D019 Sc₃In was studied in r²SCAN, where its enthalpy of formation equals -0.36 eV/atom.
Within vdW-DF3-opt2, monoclinic ZrSeS₄ (P2/m) (remark: doubtful: it includes the strain energy of another functional's geometry) is found to have an enthalpy of formation of -0.76 eV/atom.
trigonal Cu₂In₂Sb (P3̄m1) was studied in PBEsol, where its enthalpy of formation equals 0.11 eV/atom.
Within HSE06, trigonal VHfNbC₃ (P3̄m1) (remark: doubtful: it includes the strain energy of another functional's geometry) is found to have an enthalpy of formation of -0.72 eV/atom.
tetragonal PdNi₂In (P4/mmm) was studied in BLYP, where its enthalpy of formation equals -0.10 eV/atom.
Within LDA, orthorhombic ordered Ga₀.₈Al₀.₂P₀.₈As₀.₂ (Imm2) is found to have an enthalpy of formation of -0.42 eV/atom.
SrBa2Zn2Ga2 (R-3m) was studied in r2SCAN+SOC (remark: doubtful: it includes the strain energy of another functional's geometry), where its enthalpy of formation equals -0.37 eV/atom.
monoclinic Te₂SeSO₈ (Cm) was studied in HSE06, where its enthalpy of formation equals -0.89 eV/atom.
Within r²SCAN, rhombohedral ordered PbS₀.₂₅Se₀.₂₅Te₀.₅ (R3m) is found to have an enthalpy of formation of -0.44 eV/atom.
Within PBEsol, rhombohedral Li₄CaN₂ (R3̄m) is found to have an enthalpy of formation of -0.34 eV/atom.
monoclinic ordered Al₀.₂₅In₀.₇₅S₂ (Cm) was studied in r2SCAN+D3(BJ), where its enthalpy of formation equals -0.73 eV/atom.
Ba2AgSi (R3m) was studied in r2SCAN+SOC, where its enthalpy of formation equals -0.36 eV/atom.
Within HSE06, HgZn3SeTe2S (Pm) is found to have an enthalpy of formation of -0.61 eV/atom.
Within PET-MAD-S 1.6 (machine-learned potential), orthorhombic SnGe₂Pb₂ (Imm2) is found to have an enthalpy of formation of 0.17 eV/atom.
orthorhombic Pt₂AuZn (Pmm2) was studied in WC (remark: doubtful: it includes the strain energy of another functional's geometry), where its enthalpy of formation equals -0.20 eV/atom.
Pb6S2Se3Te (P2/m) was studied in r2SCAN+rVV10, where its enthalpy of formation equals -0.65 eV/atom.
Cu6Al2B (Fm-3m) was studied in r²SCAN, where its enthalpy of formation equals 0.04 eV/atom.
rhombohedral ScAlF₆ (R3̄) was studied in OFR2, where its enthalpy of formation equals -3.74 eV/atom.
Within HSE06, tetragonal TiRh₃In₂ (P4/mmm) (remark: doubtful: it includes the strain energy of another functional's geometry) is found to have an enthalpy of formation of -0.82 eV/atom.
Within MS-B86bl, trigonal Sb₂GaN₂As (P3m1) is found to have an enthalpy of formation of 0.47 eV/atom.
Within PET-OMat-S (machine-learned potential), Sc3Zr (P4/mmm) is found to have an enthalpy of formation of 0.04 eV/atom.
monoclinic ordered ZnSnSb₁.₅P₀.₅ (C2) was studied in LDA, where its enthalpy of formation equals -0.05 eV/atom.
orthorhombic Sc₄Y₃N₇ (Immm) was studied in LDA (remark: doubtful: it includes the strain energy of another functional's geometry), where its enthalpy of formation equals -2.23 eV/atom.
tetragonal Ag₂HgSe₄ (I4₁/a) was studied in HSE06, where its enthalpy of formation equals -0.04 eV/atom.